DFT results

Compound	Symmetry	System	Theory	e²Qq/h of ¹¹⁵In [MHz]	net spin within the atom's Voronoi cell [electrons]
bixbyite In2O3	Ia-3	Tc on In's site, charge +1, spin 3/2, on the In site with 6 O at a mean 2.18 Å, about S6 symmetry, nucleus: In with 6 O at 2.12 to 2.22 Å, 3.84 Å from the atom with the most spin, mean of 6 alike	r2SCAN on HSE06 geometries	-117	0.003